{"formula": "Au2 C1 Ta2", "sg": "R-3m", "xc": "MACE-MPA-0 (machine-learned potential)", "elastic stiffness constant C44 [GPa]": 35.19, "Voigt-Reuss-Hill Poisson ratio ν_VRH": 0.354, "longitudinal wave speed c_L in a polycrystal [km s⁻¹]": 3.614, "v_t (polycrystal) [km s⁻¹]": 1.719, "Debye temperature (elastic) [K]": 230.5}
{"formula": "Ag2 Mg1 Mo1 Se4", "sg": "I-4", "xc": "DFT (PBEsol)", "remark": "not the ground state", "elastic stiffness constant C44 [GPa]": 13.45, "largest single-site spin moment (m_max) [Bohr magnetons]": 1.270, "Voigt-Reuss-Hill Poisson ratio ν_VRH": 0.410, "longitudinal wave speed c_L in a polycrystal [km s⁻¹]": 3.638, "v_t (polycrystal) [km s⁻¹]": 1.419, "Debye temperature (elastic) [K]": 162.9}
{"formula": "ZrCo5", "sg": "F-43m", "xc": "DFT (PBEsol)", "elastic stiffness constant C44 [GPa]": 88.16, "largest single-site spin moment (m_max) [Bohr magnetons]": 1.658, "magnetocrystalline anisotropy per atom (positive favours an easy axis over an easy plane) [meV per atom]": 0.000, "K_MCA (> 0 for an easy axis) [MJ/m³]": 0.000, "orbital part of the moment on the most strongly magnetic element [Bohr magnetons]": 0.073, "Voigt-Reuss-Hill Poisson ratio ν_VRH": 0.328}
{"formula": "Ni1 Se4 Y5", "sg": "I4/m", "xc": "MACE-MPA-0 (machine-learned potential)", "elastic stiffness constant C44 [GPa]": 28.65, "Voigt-Reuss-Hill Poisson ratio ν_VRH": 0.254, "longitudinal wave speed c_L in a polycrystal [km s⁻¹]": 4.518, "v_t (polycrystal) [km s⁻¹]": 2.594, "Debye temperature (elastic) [K]": 296.5}